| crystal | space group | theory | shear modulus [GPa] | Young's modulus [GPa] |
|---|---|---|---|---|
| Al3Zn5Cu2Ni8Ta2 | P4mm | r²SCAN | 58 | 157 |